DFT results

compound	space group	case	functional	defect formation energy [eV]
Ag$_2$Cr$_3$TaS$_8$	R$\bar{3}$m, No. 166	neutral vacant Cr site, vs. pure elements, 28 atoms/cell	DFT-PBEsol	3.03
TaW$_3$Mo$_4$	Pmmm, No. 47	neutral vacant Mo site (next to 8 W), vs. pure elements, 32 atoms/cell	DFT-PBEsol	3.72
La$_2$IrAu$_3$Al$_4$	P$\bar{4}$m2, No. 115	neutral Ir on the La site, vs. pure elements, 30 atoms/cell	DFT-r2SCAN	4.19
Mg$_3$NbCo$_8$	P3m1, No. 156	neutral vacant Mg site (next to 12 Co and 4 Mg), vs. pure elements, 36 atoms/cell	DFT-PBEsol	2.48